According to DFT-r2SCAN, the (11-20) surface of CaCuZnAl [R3m] (8.5 Å film) has a mean distance to the closest neighbouring atom of 2.577 Å, a vertical distance between the film's topmost and bottommost nuclei of 6.521 Å and a minimum atomic pair distance r_min of 2.408 Å.
At the MACE-MPA-0 (machine-learned potential) level, Ba2Ti2PN3 [Imma, orthorhombic] shows a Θ_D (elastic) of 341.7 K.
At the DFT-r2SCAN level, a tin substitutional on tellurium in stannite Cu2CdGeTe4 (1 in 16) shows a calculated energy gap between occupied and unoccupied states of 0.000 eV.
At the r²SCAN+SOC level, the (100) SrLa2Sn2 surface [P4/mbm, tetragonal] (9.0 Å film) shows an average DOS within approximately ±0.2 eV of the Fermi level of 0.904 states/eV per atom.
According to DD-r²SCANH, K2BeGeCl6 [R3] has a calculated band gap of 6.8 eV.
According to rev-vdW-DF2, a sheet of HfSeHBr [R3m] (1 layer) (remark: doubtful) has a CBM depth below vacuum of 4.1 eV.
According to DFT-r2SCAN, Ni3GeSe4 [Amm2, orthorhombic] has a cell volume per atom of 20 Å³/atom.
According to PBEsol+DMFT, a (110) film of MoMnAs (about 8 Å thick (on the ordered crystal's own axes), with Ti for the outermost Mn) has a largest local d moment surviving at long times in the paramagnet of 0.159 μB, a maximum instantaneous local moment of a d shell of 1.869 μB and a QP mass enhancement of 1.167.
At the DFT-PBEsol level, the (10-10) MnSn surface [P6/mmm, hexagonal] (16.9 Å film) shows a work function φ of 4.1 eV.
According to OFR2, a germanium substitutional on tin (10-fold site) in Au7In6Sn2 [R3, rhombohedral] (1 in 4) (remark: doubtful: it includes the strain energy of another functional's geometry) has a substitution energy E_sub of 0.2 eV.
According to DFT (LDA), Ga substituting for B in BaIr2BP [I4mm] (1 in 5) (remark: doubtful: it includes the strain energy of another functional's geometry) has a substitution energy E_sub of -0.3 eV.
At the DFT-r2SCAN level, the neutral sulfur vacancy (next to 2 Mo and 1 W) in a sheet of ZrWMoS6 (27-atom cell) shows a calculated largest energy gap near the Fermi level of 0.275 eV and a calculated energy gap between occupied and unoccupied states of 0.202 eV.
At the DFT-PBEsol level, the (001) MoSi2 surface [Pnma, orthorhombic] (8.4 Å film) shows a work function φ of 3.8 eV. Experiment gives MoSi2 (I4/mmm) a work function of 4.73 eV.
At the DFT-r2SCAN level, the (100) CaIrSn3 surface [I4mm, tetragonal] (7.1 Å film) (remark: doubtful: the cells may differ in a second way, such as a distortion that only some of them made, so their differences needn't come from the stated change) shows a vertical distance between the film's topmost and bottommost nuclei of 5.391 Å.
At the DFT-PBEsol level, MgHg3SeTe3 [Pmm2, orthorhombic] shows a Voigt–Reuss–Hill shear modulus of 13.61 GPa, a Young's modulus (Voigt–Reuss–Hill average) of 36.83 GPa, a highest phonon frequency at q = 0 for the cell used in the calculation of 266.9 cm⁻¹, a Poisson's ratio ν_H in the Hill approximation of 0.353, a polycrystalline P-wave velocity of 2.941 km s⁻¹ and an aggregate shear-wave velocity V_S of 1.400 km s⁻¹.
According to DFT-HSE06, the (001) CdSe surface [P42/mnm, tetragonal] (10.8 Å film) has a mean distance to the closest neighbouring atom of 2.590 Å, a vertical distance between the film's topmost and bottommost nuclei of 9.053 Å and a minimum atomic pair distance r_min of 2.556 Å.